DFT results

Calculations on Pb2UO5 (C2/c) with r2SCAN yield an electron DOS mass m_de of 22 m_0, a N_C (300 K) of 2.6e+21 per cm³, an energy separation between the two lowest conduction bands of 0.00 eV, a m_h* of 2.2 m_0, a hole density-of-states effective mass of 3.4 m_0 and a N_v at 300 K of 1.6e+20 per cm³.